{"compound": "hydroxylated α-Al2O3(0001), with 15.3 bridging OH per nm²", "system": "C atom (in C2H5Zn; bonded to 2 H, C and Zn) of the adsorbed product of the step O-H* + ZnEt2 → O-ZnEt* + C2H6, coverage 0.73 per nm²", "method": "PBEsol ΔSCF on r²SCAN+rVV10 geometries", "remark": "not checked against measurements; the product may have lower forms", "core-level C 1s binding-energy shift (relative to C bonded to 2 H, C and Zn in gaseous ZnEt2) [eV]": -1.54}